Simulation summary

GGA-PBEsol gives BaPd3Cu2 (space group P6/mmm) a shear modulus of elasticity of 50 GPa and a modulus of elasticity in tension of 131 GPa.
As measured, Al2Si2O5(OH)4 (kaolinite, P1) has a shear modulus of 19.7 GPa and a Young's modulus of 51.97 GPa. r2SCAN+D4 predicts that Al₂Si₂O₅(OH)₄ (space group Cc) has a shear modulus of elasticity of 26 GPa and a modulus of elasticity in tension of 68 GPa.
r2SCAN+rVV10 gives SrMg2Cl6 (space group P-31m) a shear modulus of elasticity of 16 GPa and a modulus of elasticity in tension of 43 GPa.
r²SCAN predicts that Hf₅MoSi₄ (space group P4/m) has a shear modulus of elasticity of 114 GPa and a modulus of elasticity in tension of 278 GPa.
r2SCAN+rVV10 predicts that Nb3SeS3 (space group P63/m) has a shear modulus of elasticity of 51 GPa and a modulus of elasticity in tension of 129 GPa.
r²SCAN gives LaY₂Ir (space group Pnma) a shear modulus of elasticity of 20 GPa and a modulus of elasticity in tension of 53 GPa.
r2SCAN+rVV10 predicts that KBaAsO₄ (space group Pnma) has a shear modulus of elasticity of 25 GPa and a modulus of elasticity in tension of 64 GPa.
r2SCAN+rVV10 gives Re₃Ni (space group Pmmn) a shear modulus of elasticity of 176 GPa and a modulus of elasticity in tension of 455 GPa.
r²SCAN gives BaGaSi (space group P-6m2) a shear modulus of elasticity of 44 GPa and a modulus of elasticity in tension of 103 GPa.
r2SCAN+rVV10 gives NpO₂F₂ (space group R-3m) a shear modulus of elasticity of 20 GPa and a modulus of elasticity in tension of 51 GPa.
r2SCAN+rVV10 predicts that Sr₃Lu₄O₉ (space group R-3) has a shear modulus of elasticity of 59 GPa and a modulus of elasticity in tension of 153 GPa.
r²SCAN gives Sc₃Zr₄N₈ (space group P-1) a shear modulus of elasticity of 144 GPa and a modulus of elasticity in tension of 351 GPa.
r²SCAN predicts that Cu3GaS4 (space group Pmn21) has a shear modulus of elasticity of 27 GPa and a modulus of elasticity in tension of 74 GPa.
r²SCAN gives Sr₂AuSb (space group Fm-3m) a shear modulus of elasticity of 24 GPa and a modulus of elasticity in tension of 60 GPa.
r²SCAN gives Zr₉Mo₄O₃ (space group P6₃/mmc) a shear modulus of elasticity of 72 GPa and a modulus of elasticity in tension of 190 GPa.
r2SCAN+rVV10 predicts that Ag₁₆In₁₅OsTe₂₄Se₈ (space group P1) has a shear modulus of elasticity of 13 GPa and a modulus of elasticity in tension of 35 GPa.